Calculated properties

Bromine substituting for tellurium (Br_Te) (site 2 of 3) in trigonal HfPd2Te6 (space group P-3m1) (1 in 24) was studied in r2SCAN+D3(BJ), where its near-Fermi-level density of states (DOS, window half-width ≈ 0.4 eV) equals 0.435 states/eV per atom.
TaAu2Cu (space group P4/mmm) was studied in LDA, where its near-Fermi-level density of states (DOS, window half-width ≈ 0.4 eV) equals 0.546 states/eV per atom.
Cu2AsSe2S (space group Cmc21) was studied in HSE06, where its near-Fermi-level density of states (DOS, window half-width ≈ 0.4 eV) equals 0.401 states/eV per atom.
Within r2SCAN+D3(BJ)-ATM, Sc substituting for Cu in T′-La2CuO4 (space group I4/mmm) (1 in 5) is found to have a near-Fermi-level density of states (DOS, window half-width ≈ 0.4 eV) of 0.090 states/eV per atom.
Mo2Ru3Co2 (space group P3m1) was studied in r2SCAN+rVV10, where its near-Fermi-level density of states (DOS, window half-width ≈ 0.4 eV) equals 0.951 states/eV per atom, its spin polarisation in the vicinity of the Fermi level equals -21.09 % and its maximum site-projected spin moment equals 2.004 μ_B.
Manganese substituting for cobalt (Mn_Co) (site 3 of 5) in monoclinic RuCo5Ni4 (space group Pm) (20% Mn) was studied in r2SCAN+rVV10, where its near-Fermi-level density of states (DOS, window half-width ≈ 0.4 eV) equals 0.857 states/eV per atom, its spin polarisation in the vicinity of the Fermi level equals -42.26 %, its net spin magnetic moment per cell equals 14.33 μ_B and its maximum site-projected spin moment equals 3.467 μ_B.
Chlorine substituting for selenium (Cl_Se) in monoclinic In2GaTe2Se (space group C2) (1 in 5) was studied in BEEF-vdW, where its near-Fermi-level density of states (DOS, window half-width ≈ 0.4 eV) equals 0.390 states/eV per atom.
A neutral vacant indium site (Va_In) (site 4 of 4) in triclinic In4Ga2P3Sb3 (space group P1) (36-atom cell) was studied in HSE06, where its near-Fermi-level density of states (DOS, window half-width ≈ 0.4 eV) equals 0.191 states/eV per atom.
Within LDA, vanadium substituting for chromium in cubic HfZrCr4 (space group F-43m) (1 in 16) is found to have a near-Fermi-level density of states (DOS, window half-width ≈ 0.4 eV) of 0.857 states/eV per atom.
Niobium substituting for molybdenum (Nb_Mo) in A15 Mo3Ge (1 in 24) was studied in HSE06, where its near-Fermi-level density of states (DOS, window half-width ≈ 0.4 eV) equals 0.397 states/eV per atom.
Manganese substituting for cobalt (Mn_Co) (site 1 of 2) in cubic MgCo (space group Fd-3m) (1 in 12) was studied in HISS, where its near-Fermi-level density of states (DOS, window half-width ≈ 0.4 eV) equals 0.324 states/eV per atom, its spin polarisation in the vicinity of the Fermi level equals -10.04 % and its maximum site-projected spin moment equals 4.332 μ_B.
Within r2SCAN, a neutral vacant cobalt site (Va_Co) (site 2 of 2) in rhombohedral barium cobaltate (space group R-3m) (30-atom cell) is found to have a near-Fermi-level density of states (DOS, window half-width ≈ 0.4 eV) of 0.403 states/eV per atom, a spin polarisation in the vicinity of the Fermi level of -97.95 %, a net spin magnetic moment per cell of 9 μ_B and a maximum site-projected spin moment of 1.463 μ_B.
Within HSE06, a neutral Zr vacancy (site 1 of 2) in Zr2O (space group P312) (36-atom cell) is found to have a near-Fermi-level density of states (DOS, window half-width ≈ 0.4 eV) of 0.306 states/eV per atom.
A neutral Nb vacancy (site 1 of 2) in PtTiNb2S8 (space group P3m1) (36-atom cell) was studied in BEEF-vdW, where its near-Fermi-level density of states (DOS, window half-width ≈ 0.4 eV) equals 0.422 states/eV per atom.
Within HSE06, hexagonal AuCu6Sn5 (space group P-6m2) is found to have a near-Fermi-level density of states (DOS, window half-width ≈ 0.4 eV) of 0.298 states/eV per atom.
hexagonal Nb2Co3Al (space group P6_3/mmc) was studied in r2SCAN, where its near-Fermi-level density of states (DOS, window half-width ≈ 0.4 eV) equals 1.193 states/eV per atom.